Calculated properties

With PBEsol on HSE06 bands + SOC, we obtain for holes in wurtzite ZnO (P63mc) a drift mobility μa along a at T = 300 K of 22 cm2/V·s and a 300 K charge-carrier drift mobility parallel to the c-axis of 13 cm2/V·s.